Simulation summary

| Compound | Functional | Remark | Result |
|---|---|---|---|
| adsorbed Al monomer on Ag(111) stretched biaxially by 1.5% | transition-state theory on r²SCAN+rVV10 | not checked against measurements; only a scale, as the barrier is under 3 kT | k_hop per path along the easiest direction (T = 25 °C) 2.7e+11 s⁻¹; k_hop per path along the easiest direction (T = 100 °C) 4.3e+11 s⁻¹; k_hop per path along the easiest direction (T = 250 °C) 7.2e+11 s⁻¹; k_hop per path along the easiest direction (T = 400 °C) 9.7e+11 s⁻¹ |
| individual Ni atom on an uncovered MgO(100) substrate | transition-state theory on rev-vdW-DF2 with r²SCAN+rVV10's prefactor | the same calculation in r2SCAN+rVV10 missed its lab check on barriers; assumes that the spin changes freely along the path | k_hop per path along the easiest direction (T = 25 °C) 0.055 s⁻¹; k_hop per path along the easiest direction (T = 100 °C) 29 s⁻¹; k_hop per path along the easiest direction (T = 250 °C) 36000 s⁻¹; k_hop per path along the easiest direction (T = 400 °C) 1.9e+06 s⁻¹ |
| a single Ni adatom on bare CoSi2(111), ending in a Si-Co-Si trilayer | transition-state theory on RPBE with r²SCAN+rVV10's prefactor | the same calculation in r2SCAN+rVV10 missed its lab check on barriers | k_hop per path along the easiest direction (T = 25 °C) 1.2e-14 s⁻¹; k_hop per path along the easiest direction (T = 100 °C) 3.3e-09 s⁻¹; k_hop per path along the easiest direction (T = 250 °C) 0.0051 s⁻¹; k_hop per path along the easiest direction (T = 400 °C) 14 s⁻¹ |
| a single H adatom on bare monoclinic ZrO2(-111) | transition-state theory on rev-vdW-DF2 with r²SCAN+rVV10's prefactor | the same calculation in r2SCAN+rVV10 missed its lab check on barriers; it may desorb before it hops | k_hop per path along the easiest direction (T = 25 °C) 1.8e-14 s⁻¹; k_hop per path along the easiest direction (T = 100 °C) 4.2e-09 s⁻¹; k_hop per path along the easiest direction (T = 250 °C) 0.0056 s⁻¹; k_hop per path along the easiest direction (T = 400 °C) 14 s⁻¹ |
| a single Re adatom on bare tetragonal W2N(001), of the β-Mo2N type | transition-state theory on r²SCAN+rVV10 with rev-vdW-DF2's prefactor | this method missed its lab check on barriers; the adatom is only metastable, as it can enter the surface; the adatom is metastable, as it's lower once it enters or rearranges the surface; functionals disagree on its spin; the slab's magnetism may be an artefact; the surface is metastable, as it has a lower form | k_hop per path along the easiest direction (T = 25 °C) 5.9e-11 s⁻¹; k_hop per path along the easiest direction (T = 100 °C) 1.8e-06 s⁻¹; k_hop per path along the easiest direction (T = 250 °C) 0.24 s⁻¹; k_hop per path along the easiest direction (T = 400 °C) 170 s⁻¹ |
| a single Au adatom on Ir(111) under 3% of biaxial tension | transition-state theory on RPBE with r²SCAN+rVV10's prefactor | not checked against measurements | k_hop per path along the easiest direction (T = 25 °C) 3.4e+09 s⁻¹; k_hop per path along the easiest direction (T = 100 °C) 1.1e+10 s⁻¹; k_hop per path along the easiest direction (T = 250 °C) 4.3e+10 s⁻¹ |
| isolated Co atom on 2×1-reconstructed Si(100) with each dimer atom capped by one H | transition-state theory on HSE06//r²SCAN+rVV10 with r²SCAN+rVV10's prefactor | the same calculation in r2SCAN+rVV10 missed its lab check on barriers; it lies within the top layers, so is no ordinary adatom; the saddle lies beneath the surface | k_hop per path along the easiest direction (T = 25 °C) 390 s⁻¹; k_hop per path along the easiest direction (T = 100 °C) 44000 s⁻¹; k_hop per path along the easiest direction (T = 250 °C) 9.9e+06 s⁻¹; k_hop per path along the easiest direction (T = 400 °C) 2e+08 s⁻¹ |
| individual Hf atom on an uncovered ZrN(100) substrate | transition-state theory on RPBE with r²SCAN+rVV10's prefactor | the same calculation in r2SCAN+rVV10 missed its lab check on barriers; the program warned about an electronic state | k_hop per path along the easiest direction (T = 25 °C) 0.0010 s⁻¹; k_hop per path along the easiest direction (T = 100 °C) 1.1 s⁻¹; k_hop per path along the easiest direction (T = 250 °C) 3400 s⁻¹; k_hop per path along the easiest direction (T = 400 °C) 290000 s⁻¹ |